Simulation summary

When Ti2GaC(0001) [P63/mmc] on a TeO2(100) [P41212] substrate is calculated with r2SCAN+rVV10 with HSE06 band edges (remark: this method failed a lab check: a barrier's change between two metals on one substrate), the electron barrier is 2.63 eV and the hole barrier is 1.50 eV.
We ran r2SCAN+rVV10 on ZnSiAs2(100) [I-42d] on an AlP(100) [F-43m] substrate, fit 2 (remark: not checked against measurements) and found that its valence offset (film less substrate) is 0.91 eV and its conduction offset (film less substrate) is 0.35 eV.
When CrCl3(0001) [R-3] on an AlInP2(100) [P-4m2] [zincblende (110)] substrate is calculated with r2SCAN+rVV10 with HSE06 band edges, the valence offset (film less substrate) is -2.50 eV and the conduction offset (film less substrate) is -0.78 eV.
We ran r2SCAN+rVV10 on Ir(111) on top of ZnWO4(010) and found that its spacing is 2.07 Å.
We ran r2SCAN+rVV10 on P21/c HfO2(111) on Pbam PbZrO3(100) and found that its work of separation is 1.12 J/m², its shortest distance across is 2.05 Å and its interface dipole is 0.25 eV.
When FeCo(110) [Pm-3m] on a Fe3Al(110) [Fm-3m] substrate is calculated with r2SCAN+rVV10, the work of separation is 5.47 J/m², the shortest distance across is 2.43 Å and the contact potential is 0.16 eV.
When Ti3Ir/CdS(0001) is calculated with r2SCAN with HSE06 band edges (remark: this method failed its lab check), the electron barrier is -0.78 eV and the hole barrier is 2.95 eV.
We ran DFT (r2SCAN) on crystalline Mo/amorphous HfO2 (remark: a learned potential made the glass; this method failed its lab check) and found that its effective work function is 4.014 eV.